Simulation summary

According to r²SCAN, an O atom (bonded to 1 In and 2 Ga; 3.28 Å from the defect) at interstitial H (charge +1; as a hydroxyl; nearest metals Ga at 2.4 Å, Ga at 2.5 Å, In at 2.7 Å, Ga at 2.8 Å and In at 3.5 Å) in reduced-density amorphous InGaZnO4 (ρ = 5.53 g cm⁻³) (remark: such values missed their lab check; a learned potential made the glass; the sign means little, as η is near 1) has a quadrupole coupling C_Q of ¹⁷O of 3.64 MHz and a field-gradient asymmetry η of 0.90.